DFT results

the Sc₂MgIr₂Sb₂(100) surface (P-4m2) was studied in DFT-r2SCAN, where its surface energy per unit area equals 0.98 J m-2. Within HSE06, on the structure from r²SCAN+U, Sm₂Gd₂Cu₂TiO₁₀ (P2₁/c) is found to have a high-frequency dielectric constant ε∞ of 4.75.